DFT results

TaNbO5 (space group No. 129) by RS-DDH -> E_onset (α = 10 μm⁻¹) 5.519 eV, reflectance (589 nm) 12.43 %, index of refraction at 589 nm 2.089, optical extinction coefficient at a wavelength of 589 nm 0.000, index of refraction at 193 nm 2.457, optical extinction coefficient at a wavelength of 193 nm 1.392
NbTi5Si6 (space group No. 71), Al atom occupying a Si lattice site (AlSi) (site 1 of 3), substituted fraction x = 1/12 by r²SCAN -> cell parameter a 3.645 angstrom, lattice parameter b 4.190 angstrom, unit-cell parameter c 23.06 angstrom, mean dopant–neighbour distance over the 12 closest atoms 2.784 angstrom, change in cell volume per atom 0.195 %
SrHSBr (space group P63mc), (11-20) surface, 9.3 Å film by GGA-PBEsol -> surface energy γ 0.29 J/m2
La8Sn5Te (space group I-4), neutral La vacancy (site 1 of 2), 28-atom cell by DFT-LDA -> average DOS within approximately ±0.4 eV of the Fermi level 0.708 states/eV per atom
LaRhNiP2 (space group No. 129), (100) face, 12.2 Å thick layer by r²SCAN -> average DOS within approximately ±0.2 eV of the Fermi level 0.379 states/eV per atom
W6Mo (space group No. 12), (110) face, 8.7 Å thick layer by LDA+SOC -> work function φ 4.86 eV
Sr2Au4AgGa3 (space group No. 21) by r²SCAN -> cell parameter a 6.374 angstrom, lattice parameter b 6.414 angstrom, unit-cell parameter c 10.71 angstrom
InGeS3, Cd atom occupying an In lattice site (CdIn) in a sheet, substituted fraction x = 1/8 by TM -> work function φ 6.30 eV
Cd3Hg2Te5 (space group No. 44), (100) face, 4.6 Å thick layer by GGA-PBEsol -> ionization energy 5.20 eV
TlGaF6 (space group No. 148), Zn atom occupying a Ga lattice site (ZnGa), substituted fraction x = 1/4 by r2SCAN+D3(BJ) -> net μ_spin per cell 1 Bohr magnetons, largest atomic spin magnetic moment 0.249 Bohr magnetons
Sc2MoMn (space group No. 99), (110) face, 8.5 Å thick layer by PET-OMat-S (machine-learned potential) -> surface energy γ 1.35 J/m2
lithium cuprate (space group No. 12) by PBE0 (remark: doubtful) -> theoretical widest gap in the density of states around EF 3.682 eV
Mg4LaIr2 (space group No. 136), (100) face, 8.4 Å thick layer by r²SCAN -> average DOS within approximately ±0.2 eV of the Fermi level 0.354 states/eV per atom
MnAu5Al (space group No. 123), Co atom occupying a Mn lattice site (CoMn), substituted fraction x = 1/4 by BEEF-vdW -> average DOS within approximately ±0.4 eV of the Fermi level 0.457 states/eV per atom, spin polarization around the Fermi energy 15.61 %, net μ_spin per cell 2.566 Bohr magnetons, largest atomic spin magnetic moment 4.192 Bohr magnetons
SrMgZn2Si2 (space group No. 164) by WC -> theoretical electronic band gap 0.00 eV
TiMo2Al8 (space group No. 8), Mg atom occupying a Ti lattice site (MgTi), substituted fraction x = 1/5 by TM -> average DOS within approximately ±0.4 eV of the Fermi level 0.410 states/eV per atom